Computed values

TlCrTe2 [P-3m1] by r²SCAN+rVV10 → modulus of elasticity in shear 22 GPa, tensile modulus 57 GPa
IrRhBa2N2 [P-3m1] by r²SCAN+rVV10 → modulus of elasticity in shear 27 GPa, tensile modulus 72 GPa
PdRb4C16Cl6 [Pm] by r²SCAN+rVV10 → modulus of elasticity in shear 37 GPa, tensile modulus 93 GPa
Sn4Ag4La3 [Immm] by r2SCAN meta-GGA → modulus of elasticity in shear 42 GPa, tensile modulus 105 GPa
MoGdB2 [Pnma] by r2SCAN meta-GGA → modulus of elasticity in shear 106 GPa, tensile modulus 264 GPa
MnSm2N3 [Immm] by DFT (PBE) → modulus of elasticity in shear 100 GPa, tensile modulus 247 GPa
mercury indium sulfide thiospinel by r2SCAN meta-GGA → modulus of elasticity in shear 23 GPa, tensile modulus 62 GPa
ReRb2F6 [P-3m1] by r2SCAN meta-GGA → modulus of elasticity in shear 15 GPa, tensile modulus 39 GPa
botallackite (copper oxychloride) by r²SCAN+rVV10 → modulus of elasticity in shear 25 GPa, tensile modulus 63 GPa
copper(II) chloride [I-42d] by r²SCAN+rVV10 → modulus of elasticity in shear 10 GPa, tensile modulus 24 GPa
Al4NbSc [F-43m] by r2SCAN meta-GGA → modulus of elasticity in shear 103 GPa, tensile modulus 242 GPa
Mn2O4H [Ima2] by r²SCAN+U → modulus of elasticity in shear 49 GPa, tensile modulus 124 GPa
NaBaBO3 [C2/m] by r2SCAN meta-GGA → modulus of elasticity in shear 30 GPa, tensile modulus 78 GPa
Cr2LaSi2C [P4/mmm], spin-unpolarized by r2SCAN meta-GGA → modulus of elasticity in shear 117 GPa, tensile modulus 283 GPa
Ni7Tm3B2 [R-3m] by DFT (PBE) → modulus of elasticity in shear 67.8 GPa, tensile modulus 175 GPa
RbTl3PbS3 [P21/m] by r²SCAN+rVV10 → modulus of elasticity in shear 11 GPa, tensile modulus 27 GPa
CeB4 [P4/mbm] by DFT (PBE) → modulus of elasticity in shear 168.6 GPa, tensile modulus 386 GPa
Ir3HfB2 [P6/mmm] by r2SCAN meta-GGA → modulus of elasticity in shear 141 GPa, tensile modulus 365 GPa
TcSb [Pnma] by r2SCAN meta-GGA → modulus of elasticity in shear 49 GPa, tensile modulus 132 GPa
PbICl [P4/nmm] by r²SCAN+rVV10 → modulus of elasticity in shear 9.5 GPa, tensile modulus 26.2 GPa
normal spinel magnesium indium oxide by DFT (PBE) → modulus of elasticity in shear 58 GPa, tensile modulus 152 GPa
RuNiK2H6 [Fm-3m] by r²SCAN+rVV10 → modulus of elasticity in shear 52 GPa, tensile modulus 125 GPa
n = 3 Ruddlesden-Popper Pb3Ba4O10 by r2SCAN meta-GGA → modulus of elasticity in shear 60 GPa, tensile modulus 153 GPa
V6NiSb [Pm-3] by r2SCAN meta-GGA → modulus of elasticity in shear 89 GPa, tensile modulus 231 GPa